Calculations on monoclinic Au8Fe2Nb [C2/m, no. 12] with DFT (r2SCAN) yield a ΔH_f of 0.0 eV/atom.
With DFT-PBEsol, we obtain for tetragonal Al3InP4 [P-4m2, no. 115] an atomic volume of 22 Å³ per atom.
Calculations on Au2GaSe3 [Cc] with DFT-PBEsol yield a ΔH_f of -0.2 eV/atom.
With DFT (r2SCAN), we obtain for rhombohedral In3Al4As4Bi3 [R3m, no. 160] (at p = 1 GPa) a unit-cell edge length a of 4.314 Å, a unit-cell edge length c of 74.44 Å, a density ρ of 5.727 g/cm3, a nearest-neighbor distance averaged over all atoms of 2.582 Å, a minimum first-shell coordination distance d_min of In of 2.634 Å and a longest In–X distance (X = first-shell neighbor) of 2.900 Å.
Calculations on tetragonal W8V [I4/mmm, no. 139] (+1.8% shear, axes [100] and [001]) with BEEF-vdW yield a density of states within about 0.2 eV of the Fermi energy of 0.408 states/eV per atom, a strain energy per atom of 2.131 meV/atom and a shear stress σ_s of 2.403 GPa.
With vdW-DF3-opt1, we obtain for tetragonal AuCuLaGe2 [I-4m2, no. 119] an atomic volume of 19 Å³ per atom.
Calculations on tetragonal HgLiFrSe2 [I-4m2, no. 119] with r2SCAN0 yield a computed energy gap of 2.4 eV.
Calculations on rhombohedral ZrBaN2 [R-3m, no. 166] ((10-10)-plane biaxial strain: -1.6%) with DFT (LDA) (remark: doubtful: the average over energy may be far from the value at the Fermi level itself, and can even change the other way) yield a density of states within about 0.2 eV of the Fermi energy of 0.174 states/eV per atom.
With PBEsol+SOC, we obtain for cubic AlPt3 ((110)-plane biaxial strain: +0.8%) a density of states within about 0.2 eV of the Fermi energy of 0.670 states/eV per atom and an average v_F of 3.496 10⁵ m/s.
With DFT-PBEsol, we obtain for tetragonal Mn5Te4 [I4/m, no. 87] (magnetic ordering: ferromagnetic) (remark: doubtful: it relaxed to a cell whose proportions differ from the given one's by over 8%) a net magnetic moment μ of 1.0 μB per atom.
With SevenNet-0 (machine-learned potential), we obtain for monoclinic SnHf3O2 [C2/m, no. 12] (remark: without LO-TO splitting) a highest phonon wavenumber at q = 0 (without LO–TO splitting) of 529 cm⁻¹.
Calculations on InAl3AsSb3 [P3m1] with PET-OMat-S (machine-learned potential) yield a G_VRH of 26.40 GPa, a VRH-averaged elastic modulus E of 66.99 GPa, a c11 of 85.84 GPa, a c12 of 33.09 GPa, a c13 of 24.27 GPa and a c33 of 99.24 GPa.